| Compound | Symmetry | System | Method | Remark | Result |
|---|---|---|---|---|---|
| corundum (alumina) | - | Ca(Al), charge-state-specific ground-state geometry | DFT-HSE06 | the supercell may bias an open shell's anisotropy; not checked against measurements | change in defect formation energy at -1.5% volumetric strain under hydrostatic deformation, charge state 0 310 meV; change in defect formation energy at +1.5% volumetric strain under hydrostatic deformation, charge state 0 -307 meV; ΔE_form (-2% biaxial strain, (001) plane, q = 0) 709 meV; ΔE_form (+2% biaxial strain, (001) plane, q = 0) -704 meV; E_form(ε = -1%) − E_form(ε = 0), uniaxial σ ∥ [100], q = 0, lowest-energy orientation 102 meV; E_form(ε = +1%) − E_form(ε = 0), uniaxial σ ∥ [100], q = 0, lowest-energy orientation -158 meV |
| Cl–Bi pair (neutral atoms, isolated) | - | lowest electronic state found, relative to the separated-atom limit | scalar-relativistic PBE0 | not checked against measurements | energy relative to the separated atoms at R = 0.7 Å 694.0 eV; energy relative to the separated atoms at R = 0.8 Å 424.6 eV; energy relative to the separated atoms at R = 0.9 Å 269.4 eV |
| 4H-silicon carbide | - | Hᵢ–N(C) complex, 4H, C(k) site, q = +1, S = 1/2, approx. Cs symmetry | DFT-HSE06 | this charge is never the stable one | total net spin on carbon atoms 0.35 electrons; total net spin on hydrogen atoms 0.46 electrons; total net spin on nitrogen atoms 0.02 electrons; total net spin on silicon atoms 0.17 electrons |
| IM2 along the aqueous-phase pathway for Si–N bond breaking by the HF₂⁻ anion in the Si(NHSiH₃)(NH₂)₂-NHSiH₃ cluster model of silicon nitride | - | 3 further explicit waters, etchant at 1 mol/L, associative path; at this point: adduct | B3LYP-D4/C-PCM | - | Si–N distance to the leaving group 1.840 angstrom; length of the new Si-F bond 1.733 angstrom; new bond–leaving group bond angle 90 degrees |
| interstitial O at the asymmetric 52.2° grain boundary (3 -4 0)/(2 -11 10) (Σ75) in fcc Cu | - | site ranked 69 of 96 from the most stable by a learned potential, 1.04 solute atoms per nm² | DFT-r2SCAN | it moved off that site as it relaxed | shortest O–Cu interatomic distance 1.95 angstrom; net Bader charge of the O solute atom -1.13 e; V_Vor of solute O 8.7 Å3 |
| Dy-doped, O-deficient anatase TiO₂ (2 Dy_Ti + 1 V_O in 12 f.u.) | - | most stable of the configurations tested, unstressed, P1 space group, axes in the ideal anatase setting with a ≤ b | r2SCAN+rVV10 | not checked against measurements; the anatase cell is partly reconstructed | a-axis length 3.591 angstrom; lattice parameter b 3.620 angstrom; unit-cell edge length c 10.755 angstrom; Vf.u. 33.98 Å3; largest deviation of α, β or γ from 90° 12.9 degrees |
| GaN(0001), with OH on three in four of the top Ga atoms and H2O on the rest, after adsorbing 5.7 HCl per nm² | - | removal of one surface atom as NH3(g), 1.05 nm² cell | rev-vdW-DF2//r2SCAN+rVV10 | not checked against measurements; a rebuilt layer, which a real surface needn't reach; an upper bound; the polar slab has an unscreened field; the starting surface has a lower form | lowest removal energy found among the sites, with any ligands supplied by the surface 1.16 eV |
| bond scission of adsorbed CH₃CHC that gives CH₂CHC* and H* on rhodium (211) | - | - | rev-vdW-DF2 | not checked against measurements | ΔEr (each adsorbed species calculated separately) -0.37 eV |
| oxidative attack of peracetic acid on the Si–Sn bond of SiH₂(OH)–SnH₃ (a cluster mimicking SiGeSn) in aqueous medium | - | explicit solvation by 3 extra waters, 1 molar etchant, oxidation in more than one elementary step | ωB97M-V/C-PCM//B3LYP-D4 | this method missed its lab check; the change with temperature is unreliable | log10 of the per-bond transition state theory rate in s⁻¹ at 80 °C in 1 M etchant -1.4 |
| reaction Ir(chd)* → Ir* + chd* on Ir(211) | - | chd: 1,3-cyclohexadiene | r2SCAN+rVV10//rev-vdW-DF2 | the same calculation in rev-vdW-DF2 missed its lab check; the barrier may be far too high, as the path may not begin at the reactant's lowest pose; DFT didn't follow the whole path | activation barrier relative to the adsorbed reactant 0.96 eV |
| an adlayer of CHC on Si-terminated NbSi2(10-12) | - | 1.53 nm² cell | rev-vdW-DF2 | the surface itself rearranges; at best metastable in rev-vdW-DF2 | WF at 12.4 per nm² 3.44 eV; mean Bader charge per adsorbate at 12.4 per nm² -1.66 e |
| the gas-phase reaction Hf(CH3)2Cp2 + C6H5OH → Hf(OC6H5)(CH3)2Cp + CpH | - | second reactant: a molecular model of a phenolic hydroxyl; surface modeled: an oxidised carbon mask, or a resist | ωB97X-D3(BJ) | - | distance between the Hf and C atoms of the reacting bond in the first reactant 2.50 angstrom; Mayer bond index for the Hf-C bond that reacts in the first reactant 1.67; q_Hirshfeld(Hf) in the first reactant 0.53 e; internuclear distance of the reacting H–O bond in the second reactant 0.96 angstrom; H–O Mayer bond order in the second reactant (reacting bond) 0.96 |
| P21/c-ZrO₂ | - | relaxed lattice, no epitaxial constraint | DFT (LDA) | - | shortest lattice parameter of the pseudocubic cell 5.085 angstrom; intermediate-length cell edge in the pseudocubic setting 5.182 angstrom; largest pseudocubic lattice parameter 5.241 angstrom |
| YRhGa | Pnma | r2SCAN structure, axes b < a < c | PBEsol + Boltzmann transport with a constant relaxation time | the same calculation in r2SCAN missed its lab check on Hall coefficients for a constant mean free path; so anisotropic that a polycrystal's value can lie far from the mean | normal Hall coefficient at 295 K (low field along a, negative for n-type conduction) 4.71 ×10⁻¹⁰ m³/C; low-field ordinary Hall constant at 295 K for a field applied along the b direction (positive if hole-like) -7.51 ×10⁻¹⁰ m³/C; 295 K low-field ordinary Hall coefficient (B along c, electrons negative, holes positive) 3.49 ×10⁻¹⁰ m³/C; ordinary RH at 295 K (low-field limit, directional average, negative if electron-like) 0.230 ×10⁻¹⁰ m³/C |
| gaseous dicobalt hexacarbonyl tert-butylacetylene (CCTBA) | - | Co atom (bonded to 5 C and Co; one of 2 alike), molecule in isolation | HSE06 ΔSCF on r2SCAN+rVV10 geometries | less sure for a transition metal in a compound | core-level Co 2p3/2 binding-energy shift (relative to Co bonded to 7 C in gaseous CoCp(CO)2) 0.16 eV |
| gaseous RuEt(CO)⁻ | - | singlet, anion of: carbonyl(ethyl)ruthenium | ωB97M-V//ωB97X-D3(BJ) | a ground state's spin is unsure | singlet–triplet splitting ΔEST (triplet minus singlet, no ZPE) 0.00 eV |
| reaction Co(CO)₂(NO)(OH₂)(g) + e⁻ → Co(CO)₂(OH₂)(g) + NO⁻(g) | - | - | r2SCAN-D4//ωB97X-D3(BJ) | not checked against measurements | thermochemical threshold Eth(0 K) 2.12 eV |
| a-InGaZnO (In:Ga:Zn = 1:1:4) | - | O atom (neighbours Zn at 2.01 Å (which has 4 O), Zn at 2.02 Å (4 O), Zn at 2.05 Å (4 O), Zn at 2.07 Å (4 O); 1.93 Å from the defect) at an O vacancy (charge +2; the missing O was bonded to 4 Zn; nearest metals Zn at 2.0 Å, Zn at 2.1 Å, Zn at 2.2 Å, Zn at 2.8 Å and Zn at 3.3 Å) | HSE06 ΔSCF on r2SCAN geometries | not checked against measurements; a learned potential made the glass; without the cell's charged background, about 0.2 eV higher per unit of positive charge | O 1s chemical shift in binding energy, referenced to the average of all O sites in the defect-free film -0.08 eV |
| gas-phase electron-impact dissociative ionization GaH₃(CO) + e⁻ → H⁺ + GaH₂(CO) + 2e⁻ | - | - | r2SCAN-D4//ωB97X-D3(BJ) | not checked against measurements | thermochemical threshold Eth(0 K) 16.50 eV |
| (001) face of silicon (2×1 structure, rest of the surface covered with H) | - | band of the Ge-H stretch of GeH2 bonded to two Si (the lower in wavenumber of 2 such; one mode per cell) at the reacting site before the step Cl* + H* → HCl(g) (with one atom from each of two neighbouring top atoms that aren't dimerised (SiH-Cl and GeH-H); each site atom also has an outer H), 2.4 nm² surface cell | rev-vdW-DF2 | - | harmonic vibrational wavenumber ν̃ 2003 cm-1 |
| wurtzite Al0.75Sc0.25N with B on 8.33% of the cation sites | - | (0001) film at -2% biaxial strain, one quasi-random Al32Sc12B4N48 cell, single domain | DFT-PBEsol | not checked against measurements | piezoelectric tensor component e33 1.82 C/m2; piezoelectric tensor component e31 -0.62 C/m2; piezoelectric tensor component e15 -0.43 C/m2; effective e31 of a clamped film -1.45 C/m2 |
| LaAlO₃ in the amorphous state | - | reaction La-O + HF → La-F + H-O of one molecule with one La-O bond, at a representative 2.5 Å La–O bond, with the attacked La coordinated by 6 O, and the leaving O by 1 Al and 3 La at 94°, 98° and 141° to that bond | PBE0-D3(BJ) on r2SCAN+rVV10 geometries | the same calculation in r2SCAN+rVV10 missed its lab check on reaction energies; a learned potential made the glass; other bonds change too; the search is unsure in glasses with a metal; the molecule falls apart with no barrier | reaction energy relative to the gas-phase molecule and the pristine glass (negative = exothermic) -1.09 eV |
| β-Si₃N₄(0001) with 6.0 NH₂ and 6.0 NH per nm², after replacing 4.0 NH₂ per nm² by F | - | reaction NH2(surface) + 1/2 F2(g) → F(surface) + 1/2 N2(g) + H2(g), 1.50 nm² supercell | rev-vdW-DF2//r2SCAN+rVV10 | not checked against measurements | mean energy of reaction for building up this coverage from zero -2.83 eV |
| La/V co-substituted rutile TiO₂ (1 La and 1 V per 8 f.u., each replacing one Ti) | - | lowest in energy of the arrangements tried, relaxed to σij = 0, P1 space group, indexed on the ideal rutile cell with a ≤ b | r2SCAN+rVV10 | not checked against measurements; the rutile cell is partly reconstructed | a-axis length 4.824 angstrom; lattice parameter b 4.840 angstrom; unit-cell edge length c 3.098 angstrom; Vf.u. 35.81 Å3; largest deviation of α, β or γ from 90° 8.1 degrees |
| the aqueous cleavage of the Sc-O bond of Sc(OH)F(H2O)-OSc(OH)2(H2O) (a cluster model of Sc2O3) by OH⁻ | - | 3 further explicit waters, etchant at 1 mol/L, hydrolysis | LC-ωPBE-D3(BJ)/SMD//B3LYP-D4 | this method missed its lab check; the metal has fewer neighbors than in many solids, so may react far more easily than its film; the metal may hold too few waters; ωB97M-V's barriers on metals are below measured ones; forms with a further bridge, which can be much lower, were left out | Gibbs energy of activation at 25 °C taken as the largest increase from the reactants or any preceding minimum 44.3 kJ mol⁻¹; log10 of the per-bond transition state theory rate in s⁻¹ at 25 °C in 1 M etchant 5.0 |
| adsorbed H₂O on Ru(0001) with preadsorbed O at 11.8 atoms/nm² | - | supercell area of 1.02 nm² | rev-vdW-DF2 | this method missed its lab check on clean surfaces; the layer rearranges into a higher form than its reference, and a lower one may exist | binding energy to the surface (negative if bound) -0.89 eV; change in adsorption energy relative to the clean surface (positive = weaker binding) -0.28 eV |
| amorphous In-Ga-Zn oxide (In:Ga:Zn = 2:3:1) | - | In atom (bonded to 6 O; 3.75 Å from the defect) at interstitial H (charge -1; as H on metal; nearest metals In at 1.8 Å, Ga at 1.8 Å, Zn at 2.8 Å, Ga at 3.0 Å and In at 3.1 Å) | HSE06 on r2SCAN geometries | such values missed their lab check, which had only other elements; a learned potential made the glass; usually not the lowest form at this charge | nuclear quadrupole interaction constant C_Q(¹¹⁵In) -238 MHz |
| C_Se defect in a free-standing 1T-HfSe₂ monolayer | - | - | DFT-HSE06 | depends on the cell's size; a lower bound, as the guest's own compounds aren't counted; not checked against measurements | E_f(q=0) under Hf-rich conditions with graphite as the C reference 2.40 eV; E_f(q=0) under Se-rich conditions with graphite as the C reference 4.73 eV |
| reaction AlH3(N(CH3)3)* → AlH2(N(CH3)3)* + H* on Al/Ni-terminated NiAl(110) precovered with 4.3 CO per nm² | - | supercell area of 0.94 nm² | harmonic transition-state theory on optB88-vdW//rev-vdW-DF2 | the same calculation in rev-vdW-DF2 missed its lab check on clean surfaces' barriers; may be too fast, as any rise to the separated fragments isn't counted | decadic logarithm of the forward rate coefficient in s⁻¹ at 200 °C 11.5; decadic logarithm of the forward rate coefficient in s⁻¹ at 300 °C 11.7; decadic logarithm of the forward rate coefficient in s⁻¹ at 400 °C 11.9; log10 of the reactive uptake coefficient at 300 °C, excluding site blocking by the layer 0.0 |
| reaction NiCp2(g) + 4 SiH2I2(g) → NiSi2(s) + 2 CpH(g) + 2 SiI4(g) + 3 H2(g) | - | - | ωB97M-V with measured sublimation enthalpies and rev-vdW-DF2's formation energy of the solid | this method missed its lab check | ΔrH(298 K) -2.00 eV |
| otherwise hydrogen-covered germanium (001)-(2×1) surface | - | reaction AsH2C(CH3)3(g) → AsHC(CH3)3* + H* (dissociative adsorption) at the two atoms of one dimer (bare Ge and bare Ge), 2.56 nm² supercell | HSE06-D3(BJ)//r2SCAN+rVV10 with a ωB97M-V cluster correction | r2SCAN+rVV10 missed its lab check on barriers | activation energy from the adsorbed state 0.96 eV; TS energy vs. separated reactants -0.33 eV; reverse activation energy 1.87 eV |
| reaction Al(N(CH3)2)2(CH3)* → Al(N(CH3)2)(CH3)* + N(CH3)2* on Al-terminated γ-TiAl(110) | - | - | harmonic transition-state theory on r2SCAN+rVV10//rev-vdW-DF2 | the same calculation in rev-vdW-DF2 missed its lab check on barriers; the slab's lower magnetic state isn't used | decadic logarithm of the forward rate coefficient in s⁻¹ at 200 °C 4.7; decadic logarithm of the forward rate coefficient in s⁻¹ at 300 °C 6.2; decadic logarithm of the forward rate coefficient in s⁻¹ at 400 °C 7.3; log10(k_rev/s⁻¹) at 300 °C, per site at unit coverages 6.0; log10 of the reaction probability per incident gas molecule at 300 °C 0.0 |